Simulation summary

compound & space group & theory & result \\
\hline
CrZn$_2$CsI$_8$ & R$\bar{3}$ & r2SCAN+U+rVV10 & electrons per atom (filled shells, I 5p) 5.5; band centre from the valence band top (filled shells, I 5p) -1.83 eV \\
ZrCoIrAl & F-43m & r²SCAN & electrons per atom (filled shells, Al 3p) 2.4; band centre from the Fermi level (filled shells, Al 3p) -3.57 eV \\
K$_{3}$LiCd$_{2}$F$_{9}$ & P-3m1, No. 164 & r²SCAN & electrons per atom (filled shells, K 3p) 6.0; band centre from the Fermi level (filled shells, K 3p) -10.48 eV; electrons per atom (filled shells, Cd 4d) 9.8; band centre from the Fermi level (filled shells, Cd 4d) -5.56 eV; electrons per atom (filled shells, F 2p) 5.7; band centre from the Fermi level (filled shells, F 2p) -1.79 eV \\
ScCo$_{4}$Ge$_{6}$ & I-42m, No. 121 & r²SCAN & electrons per atom (filled shells, Ge 4p) 2.8; band centre from the Fermi level (filled shells, Ge 4p) -4.25 eV \\